First-principles data

Within DFT-r2SCAN, a Cd substitutional on Ag (CdAg) (next to 10 Ag) in ScAg5 (P4/mmm, no. 123) (on 1 of 20 sublattice sites) is found to have a density of electronic states g(E) within roughly 0.4 eV on either side of the Fermi level of 0.410 states/eV per atom. Within DFT-HSE06, TaIrNi4 (F-43m, no. 216) is found to have a density of electronic states g(E) within roughly 0.4 eV on either side of the Fermi level of 0.632 states/eV per atom, a shear modulus (VRH average) of 123.3 GPa, a VRH-averaged elastic modulus E of 321.8 GPa, an elastic stiffness c11 of 441.1 GPa, an elastic stiffness c12 of 192.1 GPa and an elastic stiffness c44 of 122.5 GPa. An Al substitutional on Ge (AlGe) in Ni2ZrGe2 (I4/mmm, no. 139) (on 1 of 10 sublattice sites) was studied in DFT-HSE06, where its density of electronic states g(E) within roughly 0.4 eV on either side of the Fermi level equals 0.418 states/eV per atom. Within AM05, a neutral As vacancy (VAs) (site 2 of 2) in La8As5P (I-4, no. 82) (simulation box of 28 atoms) is found to have a density of electronic states g(E) within roughly 0.4 eV on either side of the Fermi level of 0.926 states/eV per atom. A Si substitutional on C (SiC) (site 3 of 3) in Ti8C5 (R-3m, no. 166) (on 1 of 10 sublattice sites) was studied in r2SCAN+D3(BJ) (remark: doubtful: the average over energy may be far from the value at the Fermi level itself, and can even change the other way), where its density of electronic states g(E) within roughly 0.4 eV on either side of the Fermi level equals 0.495 states/eV per atom. Within DFT (LDA), Ti2TaZn6 (P6/mmm) is found to have a density of electronic states g(E) within roughly 0.4 eV on either side of the Fermi level of 0.707 states/eV per atom. Within r2SCAN+SOC, Os7Ru2As6 (R3, no. 146) is found to have a density of electronic states g(E) within roughly 0.4 eV on either side of the Fermi level of 0.679 states/eV per atom. UPt2Sn (P6_3/mmc, no. 194) was studied in optB86b-vdW+SOC, where its density of electronic states g(E) within roughly 0.4 eV on either side of the Fermi level equals 1.604 states/eV per atom, its maximum site-projected spin moment equals 0.725 μB and its magnitude of the largest atomic orbital magnetic moment equals 0.675 μB. Neutral antisite Fe on the Ga sublattice (FeGa) in Sc3FeGa3Sn2 (P-62m, no. 189) (simulation box of 27 atoms) was studied in DFT-PBEsol, where its density of electronic states g(E) within roughly 0.4 eV on either side of the Fermi level equals 0.508 states/eV per atom, its spin polarisation near the Fermi level equals 1.76 %, its M_tot per cell equals 3.053 μB and its maximum site-projected spin moment equals 2.195 μB. Within DFT-PBEsol, a Pb substitutional on Ga (PbGa) (10-fold site) in ScPdGa4 (P2_1/m, no. 11) (on 1 of 16 sublattice sites) is found to have a density of electronic states g(E) within roughly 0.4 eV on either side of the Fermi level of 0.336 states/eV per atom. Within optPBE-vdW, TaPtSe2Te2 (P-3m1) is found to have a density of electronic states g(E) within roughly 0.4 eV on either side of the Fermi level of 0.388 states/eV per atom. Neutral interstitial N (N_i) in Nb5B2As (Fmmm, no. 69) (simulation box of 32 atoms) was studied in DFT-HSE06, where its density of electronic states g(E) within roughly 0.4 eV on either side of the Fermi level equals 0.238 states/eV per atom.